LuCuSn (P63/mmc): calculated and measured properties

Lattice constant a: expt.: 4.457 Å (CaIn2 type) | calculated: r2SCAN 4.446 Å
Lattice constant c: expt.: 7.093 Å (CaIn2 type) | calculated: r2SCAN 7.192 Å